PBEsol ΔSCF on r2SCAN geometries predicts that a Ti atom (bonded to 5 O at 1.87 to 2.16 Å and 1 N at 2.04 Å; 3.2 Å from the defect's centre; 2.0 Å into the amorphous HfO2 from the electrode's outer plane) at Al on N's site (0.7 Å outside the electrode's outer plane) in a stack of amorphous HfO2 film with TiN(001) top and bottom electrodes and 5.2 × 10¹⁴ cm⁻² of extra oxygen (remark: atoms' shifts narrowly missed their lab check; one small model of the interface; the stack has a lower, rebuilt form; includes a wider rearrangement of the stack; atoms move off their sites; a final state screened by an electron from the metal, up to 1 eV under the poorly screened one) has a Ti 2p chemical shift relative to the same atom in the absence of the defect of 0.13 eV, an initial-state contribution to the Ti 2p core-level shift relative to the same atom without the defect of 0.31 eV and a Ti 2p chemical shift due to final-state effects, relative to the same atom in the defect-free system of -0.18 eV.